1. Au2PdAg (F-43m): r2SCAN (remark: doubtful: the cell is unstable against strain in DFT) second-order elastic constant C11 130.5 GPa, second-order elastic constant C12 150.9 GPa, second-order elastic constant C44 77.33 GPa
2. SrMnS3 (P63mc): MACE-MPA-0 (machine-learned potential) second-order elastic constant C11 -191.4 GPa, second-order elastic constant C12 303.9 GPa, second-order elastic constant C13 20.89 GPa, second-order elastic constant C33 66.36 GPa, second-order elastic constant C44 -14.62 GPa
3. SbVC2 (R3m): PBE+D3(BJ) (remark: doubtful: the cell is unstable against strain in DFT) second-order elastic constant C11 225.2 GPa, second-order elastic constant C12 93.17 GPa, second-order elastic constant C13 9.30 GPa, second-order elastic constant C33 47.36 GPa, second-order elastic constant C44 -15.42 GPa
4. CeOSe (F-43m), using the CeOS cell parameters: SevenNet-0 (machine-learned potential) second-order elastic constant C11 179.0 GPa, second-order elastic constant C12 101.5 GPa, second-order elastic constant C44 -3162 GPa